{"formula": "isolated slab with 8 metal-atom layers built from bulk non-polar Pbcn ZrO₂ in the (111) orientation", "case": "indexing cell: 5.0 × 5.6 × 5.2 Å, adsorbates: none", "xc": "LDA on r²SCAN+rVV10 geometries", "remark": "not checked against measurements; the Pbcn crystal isn't quite a minimum; it may have no barrier to the lower form; only metastable", "γ_surf (mean of both faces) [J/m2]": 1.46, "total energy relative to the bulk m-phase (P21/c) [meV per cation]": 471.7, "absolute value of the vacuum-level discontinuity across the film [eV]": 0.01}
{"formula": "unsupported 6-cation-layer HfO₂ (110) slab cleaved from the tetragonal P42/nmc phase", "case": "3 adsorbed H₂O per face per 26 Å² surface unit cell, indices based on a 3.6 × 3.6 × 5.2 Å unit cell", "xc": "one-shot HSE06 on r²SCAN+rVV10 orbitals and geometries", "remark": "the same calculation in r2SCAN+rVV10 missed its lab check", "γ_surf (mean of both faces, relative to the crystal and free H2O at 0 K) [J/m2]": -0.40}
{"formula": "isolated slab with 4 metal-atom layers built from bulk non-polar Pbcn Hf₀.₅Zr₀.₅O₂ in the (111) orientation", "case": "indices based on a 4.9 × 5.7 × 5.2 Å unit cell, layered Hf/Zr ordering, bare surfaces", "xc": "one-shot HSE06 on r²SCAN+rVV10 orbitals and geometries", "remark": "not checked against measurements; it may have no barrier to the lower form; only metastable", "γ_surf (mean of both faces) [J/m2]": 1.29, "total energy relative to the bulk m-phase (P21/c) [meV per cation]": 569.2}